{"formula": "MoAs", "sg": "P63/mmc", "xc": "DFT (LDA)", "mass density [g cm⁻³]": 9.079, "nearest-neighbor distance averaged over all atoms [Å]": 2.528, "cell length a [Å]": 3.288, "c-axis lattice parameter [Å]": 6.675, "average As-site bond length (6 nearest neighbors) [Å]": 2.528}
{"formula": "MoSeTe", "sg": "P63mc", "xc": "DFT-r2SCAN", "calculated VBM–CBM gap [eV]": 0.7}
{"formula": "ordered In0.5Ga0.5S", "sg": "P-6m2", "xc": "PBE+D4", "ΔH_f [eV/atom]": -0.7}
{"formula": "Al2ScY3N6", "sg": "Pmmm", "xc": "DFT-r2SCAN", "m_h* (harmonic average over directions) [m₀]": 0.361}
{"formula": "CuAgO", "sg": "Cmcm", "xc": "DFT-PBEsol", "distance from O to its farthest first-shell neighbor [Å]": 1.824}
{"formula": "ordered InSe0.5S0.5", "case": "2D sheet, biaxial strain ε_∥ = +1%", "xc": "DFT-PBE", "remark": "without LO-TO splitting", "highest phonon wavenumber at q = 0 (without LO–TO splitting) [cm-1]": 256}
{"formula": "L10 NiPd", "xc": "EAM (force field)", "bulk modulus [GPa]": 155}
{"formula": "InS", "case": "2D sheet, uniaxially strained by +4.5% along a shortest lattice vector, transverse dimensions unchanged", "xc": "DFT-PBEsol", "EA [eV]": 4.8}
{"formula": "La3AlC", "sg": "Pm-3m", "case": "+3% biaxial strain in the (001) plane, other dimensions held", "xc": "PET-MAD-S 1.6 (machine-learned potential)", "strain energy E_s [meV atom⁻¹]": 23.29, "average in-plane stress (tensile positive) [GPa]": 4.144}
{"formula": "Mo2ZrN3", "sg": "P6322", "xc": "DFT (LDA)", "remark": "without LO-TO splitting", "highest phonon wavenumber at q = 0 (without LO–TO splitting) [cm-1]": 599}
{"formula": "GaN", "case": "2D sheet", "xc": "DFT-r2SCAN", "electron band mass [m₀]": 0.25}
{"formula": "ScGe2TaO6", "sg": "Fm-3m", "xc": "AM05", "volume [Å^3/atom]": 13}
{"formula": "InSc5N6", "sg": "C2/m", "case": "under biaxial strain of +2% in the (001) plane", "xc": "PET-MAD-S 1.6+D3(BJ) (machine-learned potential)", "strain energy E_s [meV atom⁻¹]": 11.20, "average in-plane stress (tensile positive) [GPa]": 7.477}
{"formula": "AlScY2O6", "sg": "P-6m2", "case": "at a pressure of 6 GPa", "xc": "DFT-HSE06", "calculated VBM–CBM gap [eV]": 4.9}
{"formula": "Co2ZnGe", "sg": "Fm-3m", "case": "in the unit cell of FeCo2Ge", "xc": "DFT-PBEsol", "remark": "doubtful", "density of states N(E) averaged over approximately E_F ± 0.2 eV [states/eV per atom]": 0.644, "electron spin polarization in an energy window around E_F [%]": 19.51}
{"formula": "SnAgCa2", "sg": "Amm2", "case": "-0.8% [001] uniaxial strain", "xc": "DFT-PBE", "volume [Å^3/atom]": 28}
{"formula": "ZnCd2MgS4", "sg": "P3m1", "xc": "PET-MAD-S 1.6 (machine-learned potential)", "shear modulus (VRH average) [GPa]": 19.57, "Hill Young's modulus E_H [GPa]": 53.09, "single-crystal elastic constant C11 [GPa]": 86.69, "single-crystal elastic constant C12 [GPa]": 49.99, "single-crystal elastic constant C13 [GPa]": 43.20, "single-crystal elastic constant C33 [GPa]": 109.8}
{"formula": "V4C", "sg": "Pm-3m", "xc": "DFT-PBEsol", "calculated VBM–CBM gap [eV]": 0.0}
{"formula": "FeEuC4", "sg": "Pbam", "xc": "PBE+U", "largest atomic spin magnetic moment [μ_B]": 6.800}
{"formula": "GaTe", "case": "sheet", "xc": "DFT-r2SCAN", "mean 2D Young's modulus [N/m]": 64.24}
{"formula": "Sn3GeTe4", "sg": "Pm-3m", "xc": "DFT-PBE", "volume [Å^3/atom]": 32}
{"formula": "SnSi5C6", "sg": "P3m1", "case": "-2.4% biaxial strain in the (0001) plane", "xc": "PET-OMat-S (machine-learned potential)", "volume [Å^3/atom]": 11}
{"formula": "GaP", "sg": "R-3m", "xc": "DFT (LDA)", "mass density [g cm⁻³]": 4.267, "nearest-neighbor distance averaged over all atoms [Å]": 2.268, "cell length a [Å]": 3.793, "c-axis lattice parameter [Å]": 18.87, "minimum distance from Ga to any other atom [Å]": 2.346, "measured": "GaP (F-43m): density 4.13 g/cm³ (theoretical density)"}
{"formula": "AgLiCl2", "sg": "R-3m", "case": "-2% [0001] uniaxial strain", "xc": "PBE+D3(BJ)", "m_h* (harmonic average over directions) [m₀]": 0.999, "strain energy E_s [meV atom⁻¹]": 0.853, "uniaxial stress σ (positive in tension) [GPa]": -0.699}